DFT results

r2SCAN gives the V_Al–N complex in Ni2Al3 intermetallic (space group P-3m1, no. 164) (the lowest of the inequivalent Al sites, N next to 4 Al, one Ni atom moved from its own site to a site of Al) (remark: not checked against measurements; the lowest interstitial has a host atom off its site, which may take a high barrier to reach; in the undisturbed crystal it would dissolve less, bind to vacancies more strongly and perhaps move faster; includes the vacancy's move to another kind of site) an Eb of interstitial N to the vacancy (no ZPE, Eb > 0 for attraction) of 0.89 eV and a vacancy trapping energy of interstitial nitrogen with zero-point correction (positive when trapping is favorable) of 0.89 eV.
PBEsol on rescaled r2SCAN geometries gives the V_C–N complex in niobium carbide (space group Fm-3m, no. 225) (N next to 6 Nb) (remark: not checked against measurements) an Eb of interstitial N to the vacancy (no ZPE, Eb > 0 for attraction) of 4.76 eV and an Eb(N–vacancy) for interstitial N (positive = bound, incl. r²SCAN ZPE) of 4.77 eV.